Simulation summary

We ran TASK on Hg3ZnSe2Te2 (space group P3m1) and found that its reflectivity at 589 nm is 26.50 %, its real refractive index (589 nm) is 3.020, its imaginary refractive index (589 nm) is 0.525, its real refractive index (193 nm) is 2.349 and its imaginary refractive index (193 nm) is 0.934. We ran r2SCAN on CdHgSe₂Sn₂ (space group Pmma, no. 51) (superlattice period 2 + 2) and found that its reflectivity at 589 nm is 51.91 %, its imaginary refractive index (589 nm) is 2.933, its real refractive index (193 nm) is 0.755 and its imaginary refractive index (193 nm) is 1.569. We ran r2SCAN on CCd₂SiTi₄ (space group P2/c, no. 13) (superlattice period 2 + 2) and found that its reflectivity at 589 nm is 49.94 %, its real refractive index (589 nm) is 2.989, its imaginary refractive index (589 nm) is 2.824, its real refractive index (193 nm) is 1.198 and its imaginary refractive index (193 nm) is 2.268. We ran PBEsol on UCo2Ni2Sn (space group P-4m2) (2 + 2 superlattice) and found that its reflectivity at 589 nm is 57.62 %, its real refractive index (589 nm) is 3.984, its imaginary refractive index (589 nm) is 3.572, its real refractive index (193 nm) is 1.286 and its imaginary refractive index (193 nm) is 2.382. When Pb₂PtYb (space group P4/mmm, no. 123) is calculated with SCAN, the reflectivity at 589 nm is 74.02 %, the real refractive index (589 nm) is 1.740, the imaginary refractive index (589 nm) is 4.391, the real refractive index (193 nm) is 1.111 and the imaginary refractive index (193 nm) is 1.534. We ran PBEsol on AlBi₂GaSn (space group P4/nmm, no. 129) (superlattice period 1 + 1) and found that its reflectivity at 589 nm is 82.46 %, its real refractive index (589 nm) is 1.859, its imaginary refractive index (589 nm) is 5.851, its real refractive index (193 nm) is 0.353 and its imaginary refractive index (193 nm) is 2.023. We ran r2SCAN on ε-CFe₃ (remark: doubtful) and found that its reflectivity at 589 nm is 53.02 %, its real refractive index (589 nm) is 3.470, its imaginary refractive index (589 nm) is 3.092, its real refractive index (193 nm) is 1.560 and its imaginary refractive index (193 nm) is 2.148. We ran r2SCAN on BaMgSi₂SrZn (space group Pmm2, no. 25) (superlattice period 1 + 1) and found that its reflectivity at 589 nm is 50.56 %, its imaginary refractive index (589 nm) is 2.384, its real refractive index (193 nm) is 0.751 and its imaginary refractive index (193 nm) is 1.818. We ran PBEsol on Hg3ZnSeSTe2 (space group P3m1) (1 + 1 superlattice) and found that its reflectivity at 589 nm is 32.78 %, its real refractive index (589 nm) is 3.476, its imaginary refractive index (589 nm) is 0.806, its real refractive index (193 nm) is 1.628 and its imaginary refractive index (193 nm) is 2.017. We ran r2SCAN on BaAu2AlGa (space group P21/m) (2 + 2 superlattice) and found that its reflectivity at 589 nm is 65.89 %, its imaginary refractive index (589 nm) is 4.059, its real refractive index (193 nm) is 1.148 and its imaginary refractive index (193 nm) is 1.861. We ran evGW@r²SCAN on ordered Mg₀.₇₅Zn₀.₂₅Se (space group P-43m, no. 215) and found that its reflectivity at 589 nm is 12.88 %, its real refractive index (589 nm) is 2.119, its imaginary refractive index (589 nm) is 0.000, its real refractive index (193 nm) is 3.056 and its imaginary refractive index (193 nm) is 0.704. We ran SCAN+rVV10 on Cu₃Sn (space group P6₃/mmc, no. 194) and found that its reflectivity at 589 nm is 58.31 %, its real refractive index (589 nm) is 3.095, its imaginary refractive index (589 nm) is 3.596, its real refractive index (193 nm) is 1.341 and its imaginary refractive index (193 nm) is 2.077.